Relaxed structures from a DFT study of Mg on Al's site next to Zn on Al's site in AlN (P63mc)

They can include metastable forms, forms that only their symmetry keeps from distorting, and reference structures, such as a clean host or a free molecule. Many lattices were held, and may come from another functional. Learned potentials proposed many of the starting structures, and made any amorphous part.

A supercell with the defect (78 Al, 1 Mg, 80 N and 1 Zn atoms, net moment 2 μB), relaxed in HSE06:
160
Lattice="-12.4285 0 0 6.2142 -5.3817 9.9579 -1.5536 13.4542 0" pbc="T T T"
Al -12.428 1.824 0.006
Al -9.324 1.817 0
Al -3.116 1.809 0.002
Al -10.874 4.483 0
Al -7.759 4.49 0.003
Al -1.561 4.495 0.001
Al -12.421 7.163 0.003
Al -9.313 7.162 0.005
Al -6.213 7.177 0
Al -1.561 9.79 0.017
Al -10.852 9.852 0.003
Al -4.661 9.869 -0.001
Al -9.309 12.544 0
Al -6.223 12.565 0.005
Al -3.172 12.592 0.021
N -7.769 -0.898 1.902
N -4.663 -0.895 1.902
N -1.562 -0.893 1.911
N -9.323 1.795 1.904
N -6.216 1.789 1.897
N -3.11 1.795 1.902
N -0.006 1.803 1.908
N -10.875 4.484 1.902
N -7.764 4.485 1.907
N -4.661 4.48 1.897
N -1.556 4.487 1.902
N -9.318 7.171 1.908
N -6.214 7.176 1.908
N -3.108 7.172 1.899
N 0.001 7.173 1.903
N -10.873 9.859 1.905
N -7.768 9.869 1.896
N -4.659 9.87 1.899
N -1.556 9.857 1.908
N -10.89 -0.904 2.015
Al -10.881 0.895 2.497
Al -7.773 0.895 2.487
Al -4.663 0.898 2.49
Al -1.552 0.906 2.495
Al -9.323 3.585 2.488
Al -6.212 3.581 2.483
Al -3.105 3.588 2.489
Al -0.001 3.592 2.493
Al -10.875 6.276 2.489
Al -7.768 6.275 2.49
Al -4.658 6.272 2.478
Al -1.552 6.278 2.488
Al -9.321 8.972 2.484
Al -6.216 8.977 2.476
Al -3.113 8.966 2.489
Al 0.007 8.968 2.494
Al -10.882 11.659 2.496
Al -7.772 11.665 2.488
Al -4.668 11.662 2.494
Al -1.556 11.66 2.507
N -9.314 -1.796 4.402
N -6.214 -1.787 4.387
N -3.11 -1.79 4.389
N -0.017 -1.804 4.408
N -7.768 0.9 4.39
N -4.658 0.897 4.39
N -1.552 0.898 4.394
N 1.551 0.91 4.404
N -9.322 3.589 4.389
N -6.206 3.58 4.379
N -3.101 3.586 4.388
N 0.001 3.594 4.395
N -7.768 6.277 4.406
N -4.656 6.271 4.38
N -1.552 6.278 4.387
N 1.553 6.28 4.389
N -9.322 8.977 4.381
N -6.216 8.979 4.378
N -3.11 8.967 4.384
N -0.002 8.971 4.394
Al -6.206 7.183 4.916
Al -7.769 -0.894 4.979
Al -4.662 -0.896 4.98
Al -1.557 -0.896 4.985
Al 1.549 -0.897 4.958
Al -9.322 1.793 4.98
Al -6.212 1.787 4.979
Al -3.105 1.791 4.979
Al 0 1.799 4.983
Al -7.759 4.466 4.968
Al -4.657 4.473 4.97
Al -1.552 4.486 4.98
Al 1.557 4.486 4.98
Al -9.33 7.191 4.966
Al -3.104 7.175 4.965
Al -0.001 7.178 4.975
Al -7.774 9.876 4.97
Al -4.658 9.872 4.969
Al -1.558 9.863 4.985
Al 1.552 9.871 4.982
N -6.061 7.267 6.839
N -6.23 -3.568 6.864
N -3.094 -3.575 6.861
N -0.005 -3.592 6.883
N 3.094 -3.571 6.881
N -7.772 -0.891 6.879
N -4.658 -0.903 6.881
N -1.553 -0.893 6.882
N 1.545 -0.895 6.871
N -6.201 1.77 6.879
N -3.102 1.785 6.879
N -0.001 1.799 6.884
N 3.103 1.782 6.881
N -7.742 4.375 6.86
N -4.65 4.459 6.864
N -1.551 4.485 6.882
N 1.562 4.49 6.884
N -3.096 7.18 6.858
N -0.009 7.181 6.874
N -9.397 7.252 6.859
Zn -7.84 6.229 7.4
Al -6.221 -1.778 7.473
Al -3.101 -1.783 7.476
Al -0.001 -1.795 7.464
Al 3.098 -1.78 7.462
Al -7.766 0.897 7.469
Al -4.651 0.887 7.472
Al -1.548 0.897 7.473
Al 1.548 0.891 7.463
Al -6.189 3.556 7.476
Al -3.096 3.572 7.473
Al 0.004 3.589 7.471
Al 3.102 3.567 7.472
Al -4.591 6.222 7.498
Al -1.548 6.275 7.474
Al 1.537 6.282 7.475
Al -3.111 8.969 7.472
Al -0.003 8.976 7.47
Al 3.095 9.009 7.478
Al -6.221 9.063 7.496
N -4.667 -4.333 9.333
N -4.539 6.199 9.332
N -1.559 -4.487 9.369
N 1.552 -4.48 9.37
N 4.653 -4.466 9.376
N -6.23 -1.763 9.37
N -3.092 -1.768 9.372
N 0 -1.797 9.368
N 3.103 -1.784 9.366
N -4.654 0.894 9.372
N -1.543 0.896 9.373
N 1.547 0.891 9.369
N 4.658 0.904 9.371
N -6.204 3.573 9.374
N -3.089 3.559 9.371
N 0.005 3.589 9.372
N 3.092 3.564 9.369
N -1.533 6.279 9.367
N 1.532 6.283 9.368
N 4.538 6.207 9.454
Mg -6.159 7.211 9.927
Al -0.007 -3.59 9.955
Al 1.549 -0.901 9.954
Al 3.098 1.778 9.957
Al -1.553 4.484 9.953
